ωB97M-V without VV10//ωB97X-D3(BJ) predicts that gaseous Y(iPr-fmd) (name: (N,N'-diisopropylformamidinato)yttrium) (remark: not checked against measurements) has an α_iso (static, electronic) of 36.5 Å3. ωB97M-V without VV10//ωB97X-D3(BJ) gives gaseous Mo(CO)(NO) (name: carbonyl(nitrosyl)molybdenum) (remark: not checked against measurements; a ground state's spin is unsure) an α_iso (static, electronic) of 12.9 Å3. ωB97M-V without VV10//ωB97X-D3(BJ) predicts that gaseous GeOBr (name: bromooxogermanium) (remark: not checked against measurements) has an α_iso (static, electronic) of 8.91 Å3. ωB97M-V without VV10//ωB97X-D3(BJ) gives gaseous Pt(MeCp)Me (name: methyl(methylcyclopentadienyl)platinum) (remark: not checked against measurements; a ground state's spin is unsure) an α_iso (static, electronic) of 18.0 Å3. ωB97M-V without VV10//ωB97X-D3(BJ) predicts that gaseous Ge(allyl)Cl3 (name: (allyl)trichlorogermane) (remark: not checked against measurements) has an α_iso (static, electronic) of 16.2 Å3. ωB97M-V without VV10//ωB97X-D3(BJ) gives gaseous GaH3(OMe2) (name: (dimethyl ether)trihydridogallium) (remark: not checked against measurements) an α_iso (static, electronic) of 9.85 Å3. ωB97M-V without VV10//ωB97X-D3(BJ) gives gaseous In(NH2)2 (name: diamidoindium) (remark: not checked against measurements) an α_iso (static, electronic) of 10.0 Å3. ωB97M-V without VV10//ωB97X-D3(BJ) predicts that gaseous BCl2(acac) (name: (acetylacetonato)dichloroborane) (remark: not checked against measurements) has an α_iso (static, electronic) of 16.5 Å3. ωB97M-V without VV10//ωB97X-D3(BJ) gives gaseous Mo(NtBu)F2 (name: (tert-butylimido)difluoromolybdenum) (remark: not checked against measurements) an α_iso (static, electronic) of 14.6 Å3. ωB97M-V without VV10//ωB97X-D3(BJ) predicts that gaseous B(NH2)3 (name: triaminoborane) (remark: not checked against measurements) has an α_iso (static, electronic) of 6.40 Å3. ωB97M-V without VV10//ωB97X-D3(BJ) predicts that gaseous GeI4 (name: germanium tetraiodide) (remark: not checked against measurements) has an α_iso (static, electronic) of 25.9 Å3. ωB97M-V without VV10//ωB97X-D3(BJ) predicts that gaseous MoCl(CO)5 (name: pentacarbonylchloromolybdenum) (remark: not checked against measurements) has an α_iso (static, electronic) of 20.5 Å3.